Simulation summary

According to DFT (r2SCAN), BaAg2Zn3 in Cmcm, #63 has a bulk resistivity times mean free path along the axis where the product is largest of 18.3 ×10⁻¹⁶ Ω m².

At the DFT (r2SCAN) level, Li2Ac3Tl4 in C2/m, #12 shows a bulk resistivity times mean free path along the axis where the product is largest of 43.8 ×10⁻¹⁶ Ω m² and a spin polarization of the current of 9 %.

At the DFT (r2SCAN) level, La4Au3Ga in Pmm2, #25 shows a bulk resistivity times mean free path along the axis where the product is largest of 41.3 ×10⁻¹⁶ Ω m².

At the DFT (r2SCAN) level, TaPt6Cu in P4/mmm, #123 shows a bulk resistivity times mean free path along the axis where the product is largest of 12.4 ×10⁻¹⁶ Ω m².

According to DFT (r2SCAN), NbMnNi in Imma, #74 has a bulk resistivity times mean free path along the axis where the product is largest of 17.7 ×10⁻¹⁶ Ω m².

At the r2SCAN+rVV10 level, PdVTe4 in Cm, #8 shows a bulk resistivity times mean free path along the axis where the product is largest of 60.9 ×10⁻¹⁶ Ω m².

According to DFT (r2SCAN), NpCo2B6 in Immm has a bulk resistivity times mean free path along the axis where the product is largest of 74.1 ×10⁻¹⁶ Ω m².

According to r2SCAN+rVV10, Ba8Sb5Te in I-4, #82 has a bulk resistivity times mean free path along the axis where the product is largest of 66.7 ×10⁻¹⁶ Ω m².

At the DFT (r2SCAN) level, ZrIn2Al in P4/mmm, #123 shows a bulk resistivity times mean free path along the axis where the product is largest of 12.7 ×10⁻¹⁶ Ω m².

According to DFT (r2SCAN), Cr5Os in P4/mmm, #123 has a bulk resistivity times mean free path along the axis where the product is largest of 27.5 ×10⁻¹⁶ Ω m² and a spin polarization of the current of 10 %.

According to r2SCAN+rVV10, FrHfCl14 in P1, #1 has a bulk resistivity times mean free path along the axis where the product is largest of 605 ×10⁻¹⁶ Ω m² and a spin polarization of the current of -97 %.

At the DFT (r2SCAN) level, MnCo2 in P-3m1, #164 shows a bulk resistivity times mean free path along the axis where the product is largest of 8.89 ×10⁻¹⁶ Ω m² and a spin polarization of the current of 57 %.

According to DFT (r2SCAN), Hf3Se4 in C2/m, #12 has a bulk resistivity times mean free path along the axis where the product is largest of 71.7 ×10⁻¹⁶ Ω m².

At the DFT (r2SCAN) level, La2Ni3CuSb4 in P-4m2, #115 shows a bulk resistivity times mean free path along the axis where the product is largest of 35.9 ×10⁻¹⁶ Ω m².

According to DFT (r2SCAN), HfTi2Pd4As4 in Pm, #6 has a bulk resistivity times mean free path along the axis where the product is largest of 278 ×10⁻¹⁶ Ω m².

According to r2SCAN+rVV10, Sr2PdP in P21/m, #11 has a bulk resistivity times mean free path along the axis where the product is largest of 84.8 ×10⁻¹⁶ Ω m² and a spin polarization of the current of -8 %.